Compound, Space group, System, Functional, Remark, Result, measured
defect chalcopyrite Al2CdS4, -, -, GGA-PBE, doubtful, hole eff. mass (directional harmonic avg.) 2.039 m0, -
In3P2As, Cc, -, GGA-PBE, -, hole eff. mass (directional harmonic avg.) 0.068 m0, -
h-BN, "P63/mmc, No. 194", "(0001) biaxial strain, ε = -4.5%", DFT-LDA, doubtful, hole eff. mass (directional harmonic avg.) 0.879 m0, -
AlB3N3P, "Imm2, No. 44", -, rev-vdW-DF2, -, hole eff. mass (directional harmonic avg.) 0.556 m0, -
MoSeTe, "P-6m2, No. 187", -, optB88-vdW, -, hole eff. mass (directional harmonic avg.) 1.054 m0; Voigt–Reuss–Hill shear modulus 30.97 GPa; E_VRH 77.61 GPa; elastic stiffness constant C11 152.9 GPa; elastic stiffness constant C12 46.06 GPa, -
Cd4MgSe2Te3, "I-4m2, No. 119", -0.75% uniaxial deformation along [110], GGA-PBEsol, -, hole eff. mass (directional harmonic avg.) 0.220 m0; strain energy 0.159 meV/atom; uniaxial stress (tension positive) -0.190 GPa, -
alpha-GeSe, -, "+1.5% strain along [001], no Poisson relaxation", rSCAN, -, hole eff. mass (directional harmonic avg.) 1.039 m0, -
Al2SeS, R3m, -, optB88-vdW, -, hole eff. mass (directional harmonic avg.) 0.499 m0, -
Cl7Ga4, "R-3m, No. 166", at a pressure of 2 GPa, rev-vdW-DF2, -, hole eff. mass (directional harmonic avg.) 2.427 m0, -
MgO7Zn6, "Imm2, No. 44", "(001) biaxial strain, ε = +2%", r²SCAN+D4, -, hole eff. mass (directional harmonic avg.) 0.679 m0, -
T2-MgAl2C2, P-3m1, "-2.4% biaxial strain in the (11-20) plane, other dimensions held", DFT-LDA, doubtful, hole eff. mass (directional harmonic avg.) 0.631 m0, -
Ga6N8SiZn, "Pm, No. 6", -, GGA-PBEsol, -, hole eff. mass (directional harmonic avg.) 0.818 m0, -
Ca2O6SnTi, "P4/mmm, No. 123", at a pressure of 3 GPa, GGA-PBEsol, doubtful, hole eff. mass (directional harmonic avg.) 1.139 m0, -
Cl6Cs2GePb, "P4/mmm, No. 123", -, GGA-PBE, -, hole eff. mass (directional harmonic avg.) 0.171 m0, -
anatase TiO2, I41/amd, "+1% biaxial strain in the (110) plane, other dimensions held", RPBE, doubtful, hole eff. mass (directional harmonic avg.) 1.534 m0, "unstrained TiO2 (anatase, I41/amd): hole mass 0.8 m_e (298 K)"
AlGaIn2O6, "R3, No. 146", "+2.4% strain along [1-100], no Poisson relaxation", GGA-PBE, doubtful, hole eff. mass (directional harmonic avg.) 1.683 m0, -
Ga4MgO8Zn, "F-43m, No. 216", -, GGA-PBE, -, hole eff. mass (directional harmonic avg.) 2.442 m0; Voigt–Reuss–Hill shear modulus 76.15 GPa; E_VRH 198.0 GPa; elastic stiffness constant C11 226.9 GPa; elastic stiffness constant C12 134.4 GPa, -
Ti2N2O, Cmc21, -2% biaxial strain in the (100) plane, rSCAN, doubtful, hole eff. mass (directional harmonic avg.) 2.162 m0, -
Sr2ZrTiO6, P4/mmm, -, DFT-LDA, doubtful, hole eff. mass (directional harmonic avg.) 1.231 m0, -
Hf2SnS3Se3, -, sheet, GGA-PBEsol, -, hole eff. mass (directional harmonic avg.) 0.230 m0, -
CSn, "P63mc, No. 186", "(0001) biaxial strain, ε = +3%", GLLB-SC, -, hole eff. mass (directional harmonic avg.) 0.147 m0, -
GaInO3, "R3c, No. 161", "(11-20) biaxial strain, ε = -1.5%", GLLB-SC, doubtful, hole eff. mass (directional harmonic avg.) 1.754 m0, -
AlN6Sc5, "R3, No. 146", -, GGA-PBE, -, hole eff. mass (directional harmonic avg.) 0.406 m0, -
Ba2O6SrW, "R-3, No. 148", -, r²SCAN, doubtful, hole eff. mass (directional harmonic avg.) 2.766 m0, -
nitratine (NNaO3), "R-3c, No. 167", "(11-20) biaxial strain, ε = -0.75%", GGA-PBE, doubtful, hole eff. mass (directional harmonic avg.) 7.037 m0, -
AlBiO3, "R3m, No. 160", at a pressure of 2.5 GPa, GGA-PBE, -, hole eff. mass (directional harmonic avg.) 1.408 m0, -
Ga4B3P7, Cm, -, GGA-PBEsol, doubtful, hole eff. mass (directional harmonic avg.) 0.266 m0, -
ordered Ga0.25Al0.75N, "P-43m, No. 215", -, GGA-PBEsol, doubtful, hole eff. mass (directional harmonic avg.) 0.627 m0, -
PtS4Zr, "P2/c, No. 13", at a pressure of 4 GPa, r²SCAN+D3(BJ)-ATM, -, hole eff. mass (directional harmonic avg.) 0.466 m0, -
BaO6PbTi2, "Pmm2, No. 25", "(100) biaxial strain, ε = -1.5%", r²SCAN, doubtful: it relaxed to a cell whose proportions differ from the given one's by over 8%, "hole eff. mass (directional harmonic avg.) 1.229 m0; strain energy 4.090 meV/atom; average in-plane normal stress (+ tensile, − compressive) -3.279 GPa", -
Ge5Si, "Imm2, No. 44", "(001) biaxial strain, ε = +0.75%", GFN1-xTB (tight binding), doubtful: the gap is so narrow that the bands may be inverted, hole eff. mass (directional harmonic avg.) 0.052 m0, -
ordered ZnS0.8Se0.2, "R3m, No. 160", -, r²SCAN, -, hole eff. mass (directional harmonic avg.) 0.433 m0, -